Within r2SCAN, Ca2NPSr (space group P4/mmm) is found to have a ΔEf of -1.12 eV atom⁻¹.
AcK2LaTe4 (space group P2/m) was studied in r2SCAN, where its ε(0) equals 11.6.
Within TASK, MgHg3S2Te2 (space group Amm2) is found to have a reciprocal of the direction-averaged inverse hole effective mass of 0.180 mₑ.
Within r²SCAN+D3(BJ), Pt4S3Se4Te (space group Cm) is found to have a density of states N(E) averaged over approximately EF ± 0.4 eV of 0.173 states/eV per atom, a highest Gamma-point phonon wavenumber of the calculated cell of 329.5 cm⁻¹ and a ΔE_mix vs. P2/m PtSSe and P2/m PtTeSe of 12.53 meV atom⁻¹.
Within MS1, Ba2CrNbO6 (space group Fm-3m) (remark: not the ground state) is found to have a ΔEf of -2.92 eV atom⁻¹.
InSbSn (space group P63mc) (-1.2% uniaxial strain parallel to [0001]) was studied in PET-OMAD-S (machine-learned potential), where its min. optical phonon freq. at Γ (imag. as negative) equals 49.91 cm⁻¹.
ZnTe (space group F-43m) (+2.25% shear strain between [110] and [001]) was studied in HSE06, where its theoretical electronic band gap equals 2.16 eV. When unstrained ZnTe (F-43m) is measured, the band gap is 2.26 eV (bulk).
Within rev-vdW-DF2, SSe3SnTa (space group P3m1) (shear strain of +1.5% between the [11-20] and [1-100] directions) is found to have a theoretical electronic band gap of 0.00 eV.
Br2K (space group C2/m) (under biaxial strain of +4.5% in the (100) plane) was studied in PBE0-1/3, where its theoretical electronic band gap equals 4.78 eV.
Within HSE06, InLuZn (space group P-62m) is found to have a min. optical phonon freq. at Γ (imag. as negative) of 79.00 cm⁻¹.
Within r²SCAN50+SOC, AgHTe (space group P21/m) (keeping the NaHTe lattice) is found to have a theoretical minimum direct energy gap of 3.755 eV.
Within r2SCAN, CdZn3Te4 (space group R3m) (+3% uniaxial strain along [11-20]) (remark: without LO-TO splitting) is found to have a highest-frequency Γ mode without LO–TO splitting of 191 cm⁻¹.